DFT results

Q: What does PET-MAD-S 1.6 (machine-learned potential) give for GeSn6C [No. 38]?
A: The softest optical mode frequency at q = 0 (negative if unstable) is 36.68 cm-1.